DFT results

reconstructed clean monoclinic HfO$_2$(001) in which each replaced O then gave way to 2 F, at 11.4 per nm², recoil ejection of HfF from the surface, kick along the outward normal to the group HfF as a whole with ligands that it shared with its neighbours, which has 2 Hf-O, 4 Hf-F and 1 F-Hf bonds to the surface and whose Hf lies 1.22 Å below the highest atom, 1.06 nm² cell at 0 K by DFT (r2SCAN) => ⟨d(Hf-O)⟩ to the surface before the kick 2.03 angstrom, ⟨d(Hf-F)⟩ to the surface before the kick 2.10 angstrom, pre-recoil F–Hf bond distance between the kicked species and the surface 2.21 angstrom, Hf-F bond length within the group before the kick 2.02 angstrom, sum of Bader charges over the group's atoms prior to recoil 2.01 e, pre-kick Bader charge of the kicked Hf 2.73 e